DFT results

Crystal; Case; Theory; Remark; Result
aqueous Si–C hydrolysis by H2O in SiC or SiCO modeled as a SiF3-CH(SiH3)2 cluster; associative mechanism, in pure water, 3 extra water molecules treated explicitly; ωB97M-V/SMD//B3LYP-D4; this method missed its lab check; "electronic energy ΔE of the prereaction complex referenced to the free reactants -23.1 kJ mol⁻¹; electronic energy of the first transition state relative to the separated reactants (2 Si-O bonds form) 12.1 kJ/mol; adduct-intermediate electronic energy measured from the reactants at infinite separation -27.4 kJ mol⁻¹; relative electronic energy of transition state 2 (Si-C scission and H transfer, separated reactants as zero) 102.0 kJ mol⁻¹; ΔE_elec of the product complex vs. separated reactants -107.5 kJ mol⁻¹"
a shorted capacitor of wurtzite GaN (0001) between Rh(111) electrodes; 8 cation planes thick, fcc Rh strained to fit the film, abrupt single-domain model; PBEsol with a finer k-mesh on r²SCAN+rVV10 geometries; "the same calculation in HSE06 missed its lab check; in GaN, electron barriers came out too high and hole barriers too low"; "electron barrier height for polarization directed away from the interface 0.98 eV; electron Schottky barrier height with polarization pointing toward the interface 1.15 eV; Schottky barrier for holes Φ_Bp (P away from the contact) 0.92 eV; p-type Schottky barrier with polarisation pointing towards the interface 0.75 eV"
β-Si3N4(0001) (NH2: 6.0 nm⁻², NH: 6.0 nm⁻²); band of the twist of NH2 bonded to Hf and Si (one mode per cell) at the reacting site after the step N-H* + Hf(NEtMe)4 → N-Hf(NEtMe)3* + HNEtMe, cell area 1.5 nm²; rev-vdW-DF2; "such values missed their lab check in r2SCAN+rVV10; the product may have lower forms"; wave number (harmonic) 924 cm^-1
the reaction SiClI2* → SiClI* + I* on Si-terminated IrSi(011) (axes b < a < c); -; optB88-vdW//rev-vdW-DF2; not checked against measurements; surface reaction energy ΔE, each adsorbate in its own cell -0.70 eV
adsorbate-free Ru(0001); "reaction SiH2Cl* → SiH2* + Cl* (further dissociation; following SiH2Cl2 → SiH2Cl* + Cl*; the grafted Si is bonded to three Ru of the surface), 1.01 nm² surface cell"; RPBE//r²SCAN+rVV10; "not checked against measurements; a ligand had already left the adsorbed group, unlike in the equation; the starting fragment isn't quite the equation's"; "activation energy barrier (E_a) 0.53 eV; reverse activation energy 0.40 eV"
the aqueous cleavage of the Ga-N bond of GaCl2(H2O)-NH2 (a cluster model of GaN) by HCl; 3 further explicit waters, etchant at 1 mol/L, its parts already together, a path on which the metal first binds the new group; ωB97M-V/SMD//B3LYP-D4; "this method missed its lab check; the change with temperature is unreliable; the metal has fewer neighbors than in many solids, so may react far more easily than its film; the metal may hold too few waters; ωB97M-V's barriers on metals are below measured ones"; "Gibbs free energy barrier at 80 °C (largest rise from the reactants or any preceding minimum) 50.1 kJ mol⁻¹; log₁₀(k_TST/s⁻¹) per bond (80 °C, [preassociated etchant] = 1 M) 5.5"
isolated B⁰–Ni⁰ atom pair; lowest electronic state found, relative to the separated-atom limit; scalar-relativistic r²SCAN; not checked against measurements; "interaction energy at a separation of 0.1 Å 9938.6 eV; interaction energy at a separation of 0.125 Å 6923.0 eV; interaction energy at a separation of 0.15 Å 5038.5 eV; interaction energy at a separation of 0.2 Å 2876.2 eV; interaction energy at a separation of 0.25 Å 1763.1 eV; interaction energy at a separation of 0.3 Å 1148.8 eV"
amorphous 10:1:1 indium-gallium-zinc oxide; "O atom (bonded to 3 In; 3.48 Å from the defect) at an O vacancy holding one H (charge -1; as H on metal; the missing O was bonded to 4 In; nearest metals In at 2.2 Å, In at 2.4 Å, In at 2.5 Å, In at 2.6 Å and In at 2.6 Å)"; r2SCAN; "such values missed their lab check; a learned potential made the glass; it may ionize in a larger cell; metals trap two of the electrons, and in HSE06 such forms are almost never as stable as charge +1"; "C_Q(¹⁷O) 6.18 MHz; η (EFG) 0.40"
a-InGaZnO4 (low density, 4.75 g/cc); O atom (neighbours Ga at 1.84 Å (which has 4 O), Zn at 1.94 Å (4 O), In at 2.14 Å (5 O)), quenched sample no. 1, free of defects, convolved with a 1 eV broadening function, energies calibrated on the observed peak of ZnO; r²SCAN with half a core hole; "not checked against measurements; a learned potential made the glass"; "O K-edge σ_abs at peak 1 of 5 0.96 Mb; σ_abs at O K-edge peak 2 of 5 1.09 Mb; oxygen K-edge X-ray absorption cross section at peak 3 of 5 0.84 Mb; photoabsorption cross-section σ at O K-edge peak 4 of 5 0.50 Mb; photoabsorption cross-section σ at O K-edge peak 5 of 5 0.60 Mb"
fourth intermediate in the aqueous cleavage of the Si-N bond of Si(NH2)2-NH in the ring Si(NH2)2NH(SiH2NH) (a cluster model of silicon nitride) by water (helped by H3PO4); "3 further explicit waters, etchant at 1 mol/L, associative path; at this point: adduct"; ωB97M-V/SMD//B3LYP-D4; -; "Wiberg bond index (WBI) for the Si-N bond to the departing group 0.42; IAO charge on the central Si atom 1.73 e; charge of the departing N atom in the intrinsic atomic orbital basis -0.95 e"
amorphous In-Ga-Zn oxide (In:Ga:Zn = 2:3:1); "O atom (bonded to 3 In and 1 Zn; 3.89 Å from the defect) at interstitial H (charge +1; as a hydroxyl; nearest metals Ga at 2.6 Å, In at 2.6 Å, Ga at 2.7 Å, In at 2.8 Å and In at 3.0 Å)"; r2SCAN; "not checked against measurements; a learned potential made the glass; without the cell's charged background, about 0.2 eV higher per unit of positive charge; with the core hole its sign may differ"; "O 1s BE shift (initial state only) vs. mean O BE of the defect-free film -0.19 eV; initial-state contribution to the O 1s binding energy shift, referenced to the same atom with no defect present 0.19 eV"
amorphous SiO2 with 4.1 OH per nm²; "bis(cyclopentadienyl)dimethylhafnium adsorbed on a full inhibitor layer of trimethoxy(propyl)silane (bound by Si(nPr)(OMe)3 + H* → SiC5H13O2* + CH4O; 2.8 per nm²), 1.45 nm² cell"; rev-vdW-DF2//r²SCAN+rVV10; "not checked against measurements; one patch of a glass that a learned potential made; the slab has a lower form"; molecular E_ads, negative for exothermic adsorption -0.56 eV
hexagonal MoS2 (2H, P63/mmc) with 6.25% P occupancy of the S site (2.3×10²¹ P atoms/cm³); layered bulk crystal, periodic neutral dopants, pristine r2SCAN+rVV10 cell, no SOC; r²SCAN on r²SCAN+rVV10 geometries; not checked against measurements; "change in VBM energy due to doping, with the host atom cores as reference 0.302 eV; band-unfolding weight of the VBM state 82 %; projection of the VBM state onto P 12 %; ΔE_CBM (doped minus undoped, host cores aligned) 0.052 eV; remaining spectral weight at the bottom of the conduction band 92 %; proportion of the CBM wavefunction residing on P 0.6 %"
gaseous GeH2(NMe2)⁻; singlet, anion of: (dimethylamido)dihydridogermanium; ωB97X-D3(BJ); -; "shortest center-to-ligand Ge-H distance 1.610 angstrom; max. central atom-ligand distance d(Ge-H) 1.634 angstrom; Ge–N interatomic distance 1.952 angstrom; θ(H–Ge–H) 93 deg; smallest H–Ge–N bond angle 95 deg; maximum bond angle θ(H-Ge-N) 96 deg"
an isolated pair of neutral Rb and Hg atoms; lowest electronic state found, relative to the separate atoms; scalar-relativistic PBE0; not checked against measurements; "interaction energy at a separation of 0.35 Å 10069.0 eV; interaction energy at a separation of 0.4 Å 6950.7 eV; interaction energy at a separation of 0.45 Å 4892.8 eV; interaction energy at a separation of 0.5 Å 3479.4 eV; interaction energy at a separation of 0.6 Å 1880.3 eV; interaction energy at a separation of 0.7 Å 1100.5 eV"
Ta substituting for one Ir atom at a depth of 1.8 Å in Ir(100); -; r²SCAN+rVV10 on rescaled rev-vdW-DF2 geometries; "the same calculation in rev-vdW-DF2 missed its lab check on pure metals; the real surface reconstructs, unlike this one"; "energy to replace one iridium atom with tantalum using the elemental solids as reservoirs -2.61 eV; energy change on moving the impurity to this site from an equivalent site 3.8 Å below the surface -0.56 eV"
(100) surface of β-ZrF4; "ligand transfer F* + AlCl(CH3)2 → Cl* + AlF(CH3)2, which hands Cl to a top Zr atom (originally bonded to 6 F; already with 1 Cl in place of as many F), 1.54 nm² surface cell"; r²SCAN+rVV10; -; "r(Cl-Zr) at the TS, bond formed 2.42 angstrom; r(Al-F) at the TS, bond formed 1.84 angstrom; aluminum-chlorine distance in the transition-state geometry, for the bond that breaks 2.84 angstrom; minimum possible magnitude of the TS imaginary frequency 84 cm^-1"
one copper atom adsorbed on a 1T-phase HfS2 monolayer; -; transition-state theory on r²SCAN+rVV10; "this method missed its lab check on barriers; may depend on the cell and k-mesh"; "adatom hop rate per path along the easy diffusion direction at 25 °C 5100 s⁻¹; adatom hop rate per path along the easy diffusion direction at 100 °C 300000 s⁻¹; adatom hop rate per path along the easy diffusion direction at 250 °C 3.1e+07 s⁻¹; adatom hop rate per path along the easy diffusion direction at 400 °C 4.1e+08 s⁻¹"
gaseous ReO3(NH2)⁻; doublet, anion of: amidotrioxorhenium; ωB97X-D3(BJ); -; "maximum Hirshfeld spin population on a single O atom 0.30; Hirshfeld spin density on the amido ligand 0.06"
Si-site Cl at the coincidence heterointerface of CoSi2(111) and cubic (3C) SiC(111) with both surfaces terminated by Si; interfacial solute density of one atom per 1.10 nm², 9:13 surface cells in coincidence at 13.9°, SiC side strained by 1.5% and 1.5%; RPBE; "the same calculation in r2SCAN missed its lab check; an idealized interface, with no sites tried inside the SiC"; Rice-Wang ΔW_sep per solute, solute retained on the cleaved CoSi2 surface (< 0 embrittling) -1.94 eV
P-doped silica glass (PSG, atomic P/Si = 1/8, Si32P4O74 supercell); reaction P-O + NH3 → P-NH2 + H-O of one molecule with one P-O bond, local environment of one typical 1.56 Å bond: 4 O around the attacked P, 1 P and 1 Si around the departing O, with a 143° bond angle at the latter; r²SCAN+rVV10; "the glass is a bond-switching model; the highest of 2 saddles; the H passes by way of another atom; a higher saddle may lie on the way"; zero-point energy correction to the transition-state energy relative to the free gas and the empty glass 0.00 eV
monoclinic (P21/c) Hf0.5Zr0.5O2 with Ge on 3.12% of the cation sites and uncompensated vacancies on 3.12% of the O sites; stress-free, one quasi-random Zr16Hf15GeO62 cell; LDA; not checked against measurements; "min(a_pc, b_pc, c_pc) 5.071 angstrom; median of the three pseudocubic lattice parameters 5.143 angstrom; longest pseudocubic lattice parameter 5.250 angstrom"
amorphous Ga-Zn oxide (Ga:Zn = 1:5); "O atom (bonded to 3 Zn; 3.08 Å from the defect) at interstitial H (charge -1; as H on metal; nearest metals Zn at 1.6 Å, Zn at 1.8 Å, Zn at 1.9 Å, Zn at 3.3 Å and Zn at 3.4 Å)"; r2SCAN; "such values missed their lab check; a learned potential made the glass; usually not the lowest form at this charge"; "C_Q(¹⁷O) 4.57 MHz; η (EFG) 0.81"
gas-phase reaction In(NEt2) → In + NEt2; -; ωB97M(2)//PBE0-D3(BJ); "not checked against measurements; spin-orbit coupling is treated only roughly"; bond-breaking enthalpy at 298 K 249.2 kJ mol⁻¹